First-principles data

Within DFT-PBEsol, Co5Cu2 (space group R-3m) is found to have a lowest zone-center optical phonon frequency (negative if imaginary) of 60.55 cm^-1.
the Ba-Sr-Ca compound Ba₃Sr₃Ca (space group P6₃/m) was studied in DFT-PBEsol, where its lowest zone-center optical phonon frequency (negative if imaginary) equals 38.54 cm^-1.
the Y-Zn-Ga compound YZn₂Ga₂ (space group P4/nmm) was studied in SevenNet-0 (machine-learned potential), where its lowest zone-center optical phonon frequency (negative if imaginary) equals 36.21 cm^-1.
Cs₂MgBr₄ (cesium magnesium bromide) (space group I4/mmm) was studied in DFT (LDA), where its lowest zone-center optical phonon frequency (negative if imaginary) equals 43.99 cm^-1.
MgPt8 (space group I4/mmm) was studied in DFT-PBEsol, where its lowest zone-center optical phonon frequency (negative if imaginary) equals 98.32 cm^-1.
Within DFT-PBEsol, the Mg-La-Sc compound Mg₃La₄Sc (space group P4/mmm) is found to have a lowest zone-center optical phonon frequency (negative if imaginary) of 50.15 cm^-1.
Within DFT-PBEsol, CaO₆PdSe (space group P312) is found to have a lowest zone-center optical phonon frequency (negative if imaginary) of 186.2 cm^-1.
Within DFT (r2SCAN), the Rh-Ni compound RhNi₄ (space group I4/mmm) (remark: doubtful) is found to have a lowest zone-center optical phonon frequency (negative if imaginary) of 117.3 cm^-1.
Al₂As₂BP (space group P3m1) was studied in PET-OMat-S (machine-learned potential), where its lowest zone-center optical phonon frequency (negative if imaginary) equals 64.44 cm^-1.
the Hf-Cu-Zn compound Hf₆CuZn₅ (space group Immm) was studied in SevenNet-0 (machine-learned potential), where its lowest zone-center optical phonon frequency (negative if imaginary) equals 33.88 cm^-1.
the Mo-Cr compound Mo₄Cr₅ (space group I4/mmm) was studied in SevenNet-0 (machine-learned potential), where its lowest zone-center optical phonon frequency (negative if imaginary) equals 92.96 cm^-1.
Cs2TcBr4I2 (space group I4/mmm) was studied in DFT-PBEsol, where its lowest zone-center optical phonon frequency (negative if imaginary) equals 32.65 cm^-1.
Cd2HgS2Te (space group Imm2) was studied in Stillinger-Weber (force field), where its lowest zone-center optical phonon frequency (negative if imaginary) equals 67.58 cm^-1.
HfTiN (hafnium titanium nitride) (space group P3m1) was studied in DFT-PBEsol, where its lowest zone-center optical phonon frequency (negative if imaginary) equals 163.9 cm^-1.
Within DFT (LDA), Li₂PdBr₆ (lithium palladium bromide) (space group P3̄1m) is found to have a lowest zone-center optical phonon frequency (negative if imaginary) of 44.32 cm^-1.
Within DFT-PBEsol, HfCu4Zn4 (space group I4/mmm) is found to have a lowest zone-center optical phonon frequency (negative if imaginary) of 74.69 cm^-1.
the Sc-Zr-Ru compound ScZr₃Ru₄ (space group R3̄m) was studied in DFT-PBEsol, where its lowest zone-center optical phonon frequency (negative if imaginary) equals 133.5 cm^-1.
the Sc-Au-Ga compound Sc₆Au₅Ga (space group Cmmm) was studied in MACE-MPA-0 (machine-learned potential), where its lowest zone-center optical phonon frequency (negative if imaginary) equals 26.02 cm^-1.
Within DFT-PBEsol, Ni₇GaAs₂ (nickel gallium arsenide) (space group I4/mmm) is found to have a lowest zone-center optical phonon frequency (negative if imaginary) of 105.2 cm^-1.
ScRhSi₃ (scandium rhodium silicide) (space group Cmmm) was studied in DFT-PBEsol, where its lowest zone-center optical phonon frequency (negative if imaginary) equals 77.55 cm^-1.
ordered K₀.₈Na₀.₂At (space group R3̄m) was studied in DFT-PBEsol, where its lowest zone-center optical phonon frequency (negative if imaginary) equals 21.77 cm^-1.
KSrSb (space group P63/mmc) was studied in DFT-PBEsol, where its lowest zone-center optical phonon frequency (negative if imaginary) equals 70.16 cm^-1.
the Ir-In compound IrIn₂ (space group Fm3̄m) was studied in DFT-PBEsol, where its lowest zone-center optical phonon frequency (negative if imaginary) equals 146.2 cm^-1.
the Sc-Ni-Cu compound ScNiCu (space group I4mm) was studied in PET-OMat-S (machine-learned potential), where its lowest zone-center optical phonon frequency (negative if imaginary) equals 154.6 cm^-1.